Calculated properties

Calculations on Ge_Ga in MoMnGaC (P-3m1) (substituted fraction x = 1/8) with r²SCAN yield a substitution energy E_sub of 0.50 eV.
With vdW-DF3-opt2, we obtain for Ga substituting for Hg in HgZn3Te4 (Pmn21) (1 in 4) (remark: doubtful: it includes the strain energy of another functional's geometry) a substitution energy E_sub of 0.18 eV.
With PET-MAD-S 1.6+D3(BJ) (machine-learned potential), we obtain for B substituting for C (next to 4 Si) in TiSi4C5 (Imm2) (1 in 25) a substitution energy E_sub of 1.85 eV.
Calculations on Cd substituting for Ir in IrO2 (P42/mnm) (1 in 8) with OFR2 (remark: doubtful: it includes the strain energy of another functional's geometry) yield a substitution energy E_sub of 0.91 eV.
With PET-OMat-S (machine-learned potential), we obtain for Ni substituting for Co in MnCoSn4 (C2/m) (1 in 4) (remark: doubtful) a substitution energy E_sub of -0.06 eV.
Calculations on Ga substituting for In in ScAg2In4 (P4/mmm) (1 in 16) with r²SCAN yield a substitution energy E_sub of 0.13 eV.
Calculations on Si_Ag in tetragonal silver indium sulfide (substituted fraction x = 1/10) with LDA (remark: doubtful: it includes the strain energy of another functional's geometry) yield a substitution energy E_sub of 1.78 eV.
With HSE, we obtain for Cd substituting for Mo in MoAl5 (R-3c) (1 in 8) a substitution energy E_sub of 3.77 eV.
With PET-OMAD-S (machine-learned potential), we obtain for Al_Zn (next to 4 Hf, 4 Y and 3 Zn) in Y2Hf3Zn2 (R3m) (substituted fraction x = 1/8) a substitution energy E_sub of -0.14 eV.
With r²SCAN+rVV10, we obtain for Ca_Ba in Ba2SrMgO (P4/mmm) (substituted fraction x = 1/12) a substitution energy E_sub of 0.00 eV.
With revTPSS, we obtain for Au_Pt in Rb3PtH5 (P4/mbm) (substituted fraction x = 1/4) (remark: doubtful: it includes the strain energy of another functional's geometry) a substitution energy E_sub of 2.24 eV.
With HSE, we obtain for Ga_B in Sc2Rh5ZnB2 (P4/mbm) (substituted fraction x = 1/8) a substitution energy E_sub of 1.25 eV.
With HSE, we obtain for Pd_V in Y2V2O7 (Fd-3m) (substituted fraction x = 1/8) (remark: doubtful: it includes the strain energy of another functional's geometry) a substitution energy E_sub of 6.65 eV.
With r²SCAN, we obtain for Nb_Ta in a sheet of Hf2TaSSe5 (substituted fraction x = 1/5) (remark: doubtful: the cells may differ in a second way, such as a distortion that only some of them made, so their differences needn't come from the stated change) a substitution energy E_sub of -0.26 eV.
Calculations on Mo substituting for Ta in K2TaNbO6 (Cm) (1 in 4) with r²SCAN yield a substitution energy E_sub of 4.04 eV.
Calculations on Nb_V (site 1 of 9) in V9Te8 (P1) (substituted fraction x = 1/18) with GGA-PBEsol yield a substitution energy E_sub of -0.14 eV.